Compound, Symmetry, Case, Theory, "dNN(Ca) at the dislocation core, q = +1 [Å]", Löwdin charge on Ca at the dislocation core in charge state +1 [e], Hirshfeld magnetic moment of Ca at the dislocation core in charge state +1 [μ_B], "Distance of the lowest-energy site from the dislocation core centre, charge state +1 [Å]", "Voronoi excess volume, before segregation, of its most favourable core site at charge +1 [%]"
elemental silicon (Si), Fd-3m, "Ca interstitial at the perfect screw dislocation, Burgers vector 1/2⟨110⟩, line along ⟨110⟩, core structure: glide set, reconstructed with a double period, one defect per 15.4 Å of line", r2SCAN, 2.83, 1.74, 0.07, 1.4, 4.7